Simulation summary

Calculations on the (211) surface of Ni2VAl (space group Fm-3m) (no spin) with r2SCAN meta-GGA yield a work function of 4.3 eV.

With r2SCAN meta-GGA, we obtain for the (211) L10 TiGa surface a work function of 4.1 eV.

With r2SCAN meta-GGA, we obtain for the (130) Ti$_{6}$SiN$_{4}$ surface (space group Cmcm, No. 63) a work function of 3.5 eV.

With r2SCAN meta-GGA, we obtain for the (001) surface of Pt5GaP (space group P4/mmm) a work function of 5.6 eV.

With r2SCAN meta-GGA, we obtain for the (332) Nb$_{4}$NiGe surface (space group I422, No. 97) (treated as non-magnetic) a work function of 4.2 eV.

Calculations on the (116) Zr$_{2}$Cu surface (space group I4/mmm, No. 139) with r2SCAN meta-GGA yield a work function of 3.4 eV.

Calculations on the (110) MnFeGa$_{2}$ surface (space group P4/mmm, No. 123) with r2SCAN+rVV10 yield a work function of 4.1 eV.

With r2SCAN meta-GGA, we obtain for the (0001) NiNb$_{3}$S$_{6}$ surface (space group P6$_{3}$22, No. 182) a work function of 5.0 eV.

Calculations on the (01-18) surface of Y8TiN6 (space group R-3) with DFT (PBEsol) yield a work function of 3.2 eV.

With r2SCAN meta-GGA, we obtain for the (201) surface of NdPd2Sn2 (space group P4/nmm) a work function of 3.9 eV.

With r2SCAN meta-GGA, we obtain for NdAg2Si2(101) (space group I4/mmm) a work function of 2.7 eV.

With r2SCAN+rVV10, we obtain for the (0001) BaCu$_{4}$As$_{2}$ surface (space group R-3m, No. 166) a work function of 2.1 eV.

Calculations on the (100) surface of TiW4 (space group C2/m) with r2SCAN meta-GGA yield a work function of 3.9 eV.

With r2SCAN meta-GGA, we obtain for the (111) HfRh$_{3}$B surface (space group Pm-3m, No. 221) a work function of 5.0 eV.

With r2SCAN meta-GGA, we obtain for the (101) Sc$_{3}$Te$_{2}$Se$_{2}$ surface (space group C2/m, No. 12) a work function of 3.9 eV.

With r2SCAN meta-GGA, we obtain for the (0001) Sc$_{4}$ZnAl$_{3}$ surface (space group R-3m, No. 166) a work function of 3.6 eV.

Measurements on Cr5B3 (I4/mcm) find a work function of 2.74 eV (298 K). Calculations on the (213) Cr$_{5}$B$_{3}$ surface (space group I4/mcm, No. 140) (treated as non-magnetic) with r2SCAN meta-GGA yield a work function of 4.7 eV.

Calculations on the (310) Ta$_{3}$Al surface (space group Pm-3n, No. 223) with r2SCAN meta-GGA yield a work function of 4.2 eV.

Calculations on the (321) Nb$_{6}$RhPd surface (space group Pm-3, No. 200) with r2SCAN meta-GGA yield a work function of 3.9 eV.

Calculations on the (31-1) Sc$_{5}$O$_{7}$ surface (space group C2/m, No. 12) with r2SCAN meta-GGA yield a work function of 1.4 eV.

With r2SCAN meta-GGA, we obtain for the (100) MgTaN$_{2}$ surface (space group I4$_{1}$/amd, No. 141) a work function of 2.2 eV.

Calculations on the (151) MgPd$_{3}$Sn surface (space group Cmcm, No. 63) with r2SCAN meta-GGA yield a work function of 4.4 eV.

With DFT (PBEsol), we obtain for the (10-10) Ni$_{3}$Be$_{2}$Si surface (space group P-3m1, No. 164) (treated as non-magnetic) a work function of 4.7 eV.

Calculations on the (102) YWC$_{2}$ surface (space group Pnma, No. 62) with r2SCAN meta-GGA yield a work function of 3.3 eV.